r2SCAN meta-GGA run on W₃Pd/a-SiO₂ interface (remark: a learned potential made the glass) finished: effective work function of the metal on the dielectric = 4.26 eV, Φ_m of the separated electrode = 4.29 eV, rigid work of separation = 1.18 J m⁻²